We ran rev-vdW-DF2 on SiCl3I* → SiCl3* + I* on Ni/Si-terminated NiSi(111) (remark: not checked against measurements) and found that its energy of reaction with all species adsorbed separately is -1.64 eV. When a surface Si atom (bonded to 4 N; 3.6 Å below the adsorbate-free surface's top heavy atom) beside intact adsorbed Hf(NMe2)4 on Si3N4 (amorphous, 4.3 NH2 + 4.3 NH per nm²) (surface coverage 0.86 nm⁻²) is calculated with r²SCAN ΔSCF on r²SCAN+rVV10 geometries (remark: its lab check passed, but had no case like this; one small patch, and a learned potential made the glass; the surface is metastable, as it has a lower form; a bond of the surface opens), the Si 2p3/2 binding energy (referenced to the vacuum level of the adsorbate-free surface, calibrated to one measured line) is 105.34 eV, the ΔBE(Si 2p3/2) vs. the substrate peak is 0.11 eV, the ΔBE_initial(Si 2p3/2) vs. substrate peak is 0.17 eV and the final-state relaxation term in BE(Si 2p3/2) − BE(substrate Si 2p3/2) is -0.06 eV. When the isolated neutral H–Nb diatomic system (lowest electronic state found, interaction energy divided by the bare nuclear Coulomb repulsion) is calculated with scalar-relativistic r²SCAN (remark: not checked against measurements), the screening function at an interatomic distance of 0.6 Å is 0.0649, the screening function at an interatomic distance of 0.7 Å is 0.0444, the screening function at an interatomic distance of 0.8 Å is 0.0302, the screening function at an interatomic distance of 0.9 Å is 0.0200, the screening function at an interatomic distance of 1 Å is 0.0125 and the screening function at an interatomic distance of 1.1 Å is 0.00675. When polar orthorhombic Hf0.5Zr0.5O2 (space group 29) with a cation-site C fraction of 6.25% (cell relaxed to zero stress, single Hf15Zr15C2O64 SQS, lowest-energy polarization inversion path found with no imposed uniformity, 32 f.u.) is calculated with r2SCAN (remark: not checked against measurements), the polarization reversal barrier is 41.5 meV per formula unit. When NH-covered Hf/N-terminated HfN(100) (A = 1.03 nm²) is calculated with rev-vdW-DF2 (remark: not checked against measurements; the program warned about an electronic state), the mean reaction energy per adsorbate for forming the adlayer from NH3(g) and H2(g), at 1.0 nm⁻² is -0.12 eV. We ran RPBE on r²SCAN+rVV10 geometries on Hf0.5Zr0.5O2 (tetragonal, P42/nmc, (100) orientation) between the Ti-terminated (111) faces of two TiN electrodes shorted together (8 cation planes thick, ordered alloy, clamped to the polar phase's lattice, pseudocubic indices, fourfold axis in the plane along the polar phase's long axis, rock-salt TiN strained to fit the film, abrupt single-domain model) (remark: not checked against measurements) and found that its out-of-plane E-field magnitude inside the film is 0.0 MV/cm. When a free-standing 0.73 nm thick (111) film of CoAl [Pm-3m] (9 atomic layers, both faces Al-terminated, 300 K, current along [10-1]) is calculated with PBEsol (remark: not checked against measurements), the ballistic conductance per unit width is 6.16 G₀/nm, the G_ballistic/A is 0.651 ×10¹⁵ S/m², the per-area ballistic conductance ratio (G/A)/(G/A)_bulk is 1.49 and the conductivity relative to bulk at the same constant relaxation time is 1.29. When an O atom (bonded to 1 In, 1 Ga and 1 Zn; 3.83 Å from the defect) at an O vacancy (charge +2; the missing O was bonded to 2 Ga and 1 Zn; nearest metals Ga at 2.3 Å, Zn at 2.4 Å, Ga at 2.4 Å, Ga at 3.1 Å and In at 3.5 Å) in amorphous InGaZnO4 is calculated with r2SCAN (remark: such values missed their lab check; a learned potential made the glass), the NQCC C_Q for ¹⁷O is 5.26 MHz and the quadrupole asymmetry parameter η is 0.76.